Simulation summary

* Cs2Al2P2O9 in P-1, neutral P vacancy, 45-atom cell, from the pure elements: HSE06 hybrid DFT (remark: doubtful: it includes the strain energy of another functional's geometry) formation energy 12.87 eV